DFT results

formula  system  method  remark  result
amorphous HfO₂ at zero adsorbate coverage  etch step Cl2(g) → Cl (on 1 Hf and 1 O) + Cl (on 1 Hf) (Cl2 breaking its Cl-Cl bond), surface unit cell of 1.19 nm²  transition-state theory on HSE06-D3(BJ)//r²SCAN+rVV10  not checked against measurements; one patch of a glass that a learned potential made  log10 of the rate coefficient in s⁻¹ for crossing the activation barrier from the adsorbed state, 25 °C 10.7; log10 of the rate coefficient in s⁻¹ for crossing the activation barrier from the adsorbed state, 250 °C 11.3; log10 of the rate coefficient in s⁻¹ for crossing the activation barrier from the adsorbed state, 600 °C 11.7
body-centered cubic Ta  Sn-vacancy complex (SnTa–VTa), lowest-energy state along the hop path  r²SCAN  a rival form or path lies close; the same calculation in PBEsol missed its lab check  lowest principal elastic dipole moment (positive sign: defect expands the lattice) -7.5 eV; P2, elastic dipole tensor eigenvalue with P1 ≤ P2 ≤ P3 (positive for expansion) -6.3 eV; highest principal component of the elastic dipole tensor, P_max (positive for expansion of the host) -6.3 eV
gaseous Sn(dmamp)2  name: bis(1-dimethylamino-2-methyl-2-propoxo)tin  ωB97M-V//ωB97X-D3(BJ)  -  contribution of tin 5s atomic orbitals to the molecular orbital that loses an electron on vertical ionization 26 %; contribution of tin 5p atomic orbitals to the molecular orbital that loses an electron on vertical ionization 26 %; contribution of oxygen 2p atomic orbitals to the molecular orbital that loses an electron on vertical ionization 18 %; contribution of nitrogen 2p atomic orbitals to the molecular orbital that loses an electron on vertical ionization 14 %; contribution of carbon 2p atomic orbitals to the molecular orbital that loses an electron on vertical ionization 7 %; r_rms of the orbital vacated on vertical ionisation 2.2 Å
β-Si₃N₄  Au atom occupying a Si lattice site (AuSi), charge -2, spin 1/2, about C1 symmetry, nucleus: Si with 4 N at 1.67 to 1.75 Å, 3.14 Å from the atom with the most spin  DD-PBE0 on HSE06 geometries  the isotropic part lacks core polarization  ²⁹Si Fermi contact term 3.15 MHz; anisotropic HF interaction constant b for ²⁹Si (defined by A∥ = a + 2b) -2.14 MHz
amorphous-phase Ti₅₄C₃₆N₁₀  melted and then quenched  r²SCAN on PBEsol geometries  some light atoms bonded to each other; a learned potential made the glass  g(EF) 0.45 states/(eV atom)
aqueous-phase peracetic acid oxidation of the Ge-Si bond in a GeH(GeH₃)₂-SiH₃ cluster representing SiGe  single-step oxidation in 1 M etchant, 3 extra water molecules treated explicitly  r²SCAN-D4/SMD//B3LYP-D4  this method missed its lab check  Gibbs free energy of the reactant complex relative to the separated reactants at 25 °C 22.4 kJ/mol; Gibbs energy of the transition state relative to the separated reactants (Ge-O forms, Si-O forms, Ge-Si breaks, O-O breaks and 4 H transfers, 25 °C) 69.8 kJ/mol; Gibbs free energy of the product complex relative to the separated reactants at 25 °C -382.3 kJ/mol
bare CoSi2(111), ending in a Si-Co-Si trilayer  C atom (bonded to 3 H and N; one of 2 alike) of intact adsorbed HNMe2, coverage 0.91 per nm²  PBEsol ΔSCF on r²SCAN+rVV10 geometries  its lab check passed, but had no case like this  carbon 1s electron binding energy below the Fermi level after calibration against a single experimental peak 285.95 eV
amorphous SiO₂ with 4.1 OH/nm²  Mo(CO)6 adsorbed on a full inhibitor layer of benzotriazole (bound by benzotriazole + OH* → C6H4N3* + H2O; 2.1 per nm²), less one molecule per cell,, 1.45 nm² supercell, gas pressure 10 Pa  transition-state theory on optB88-vdW//r²SCAN+rVV10  not checked against measurements; one patch of a glass that a learned potential made; the reference layer relaxed to a lower form; the slab has a lower form; with estimated vibrations  log10(equilibrium coverage) of the molecularly adsorbed species at 250 °C, as a fraction of sites and with reactions neglected -5.9
amorphous mixed oxide of indium, gallium and zinc in the atomic proportions 2:1:2  In atom (with a share of the trapped electrons; neighbours O at 2.10, 2.23, 2.36 and 2.37 Å; nearest metal Zn at 2.81 Å; 5.36 Å from the defect) at interstitial H (charge -1; as a hydroxyl; nearest metals Ga at 2.5 Å, Ga at 2.6 Å, Zn at 2.7 Å, Zn at 2.7 Å and Zn at 3.0 Å)  r²SCAN  not checked against measurements; a learned potential made the glass; it may ionize in a larger cell; metals trap two of the electrons, and in HSE06 such forms are almost never as stable as charge +1; includes a lasting rearrangement of the glass; without the cell's charged background, about 0.2 eV higher per unit of positive charge; with the core hole its sign may differ  initial-state In 1s core-level binding energy shift relative to the In average in the defect-free film 0.15 eV; ΔEB(In 1s, initial state) with respect to the same site in the defect-free cell -0.09 eV
gas-phase dissociative electron attachment e⁻ + RuCp(SiH3)(CO)2 → RuCp(CO)2 + SiH3⁻  -  PBE0-D3(BJ)//ωB97X-D3(BJ)  not checked against measurements  0 K thermochemical limit for the reaction 1.74 eV
reaction SiF₃(CH₃) + NH₂OH → CH₄ + SiF₃(ONH₂) in aqueous solution  pure water as a continuum only, non-dissociated solutes at 1 mol/L  r²SCAN-D4/SMD//B3LYP-D4  checked against only a few measurements  free energy of reaction ΔGr (T = 25 °C) -69.3 kJ/mol
lanthanum and tantalum co-doped Hf₀.₅Zr₀.₅O₂, monoclinic P21/c polymorph, 6.25% and 6.25% of cation sites respectively  0% biaxial strain relative to the polar phase's (001) plane, lowest-energy orientation for this phase, one Hf₁₄Zr₁₄La₂Ta₂O₆₄ SQS cell  HSE06 on r²SCAN+rVV10 geometries  not checked against measurements  calculated VBM–CBM gap (counting any defect levels) 5.2 eV